gas-phase reaction IrF → Ir + F; PBE0-D3(BJ) (remark: spin-orbit coupling is treated only roughly); d(Ir-F) to the leaving ligand in the reactant: 1.833 Å; overall Wiberg-Mayer bond order between the leaving ligand and the rest of the complex: 0.90; inverse compliance constant of the breaking bond: 409 N/m; Bader charge of the leaving ligand in the reactant: -0.55 e; electronic dissociation energy to frozen fragments: 369 kJ mol⁻¹